DFT results

the reaction Hf(NH3)Cl3* → Hf(NH3)Cl2* + Cl* on Hf/N-terminated HfN(100) was studied in rev-vdW-DF2, where its Hf-Cl distance in the transition state (breaking bond) equals 3.40 Å, its magnitude of the transition state's imaginary frequency (rigid slab) equals 53 cm-1, its net Bader charge on the adsorbate in the transition state equals -0.86 e and its zero-point correction to the forward barrier equals 0.01 eV.